Simulation summary

transition-state theory on r2SCAN+rVV10 with RPBE's prefactor run on Ir adatom on Co(10-10) (remark: this method missed its lab check on barriers; the search for paths was incomplete; only a scale, as the barrier is under 3 kT) finished: rate per path of hopping in the easiest direction (400 °C) = 2e+11 s⁻¹
r2SCAN+rVV10 run on Mo(110)/wz-Al0.67Sc0.33N(0001)/Mo(110) heterostructure under short-circuit conditions, 8 cation planes thick, ordered alloy with zigzag chains of the rarer cation, bcc Mo strained to fit the film, abrupt single-domain model, with Nb in place of the metal of the electrode's first plane at its top interface, polarized toward the top interface (remark: not checked against measurements) finished: shift of the top interface's electron barrier from the unmodified interface's = -0.06 eV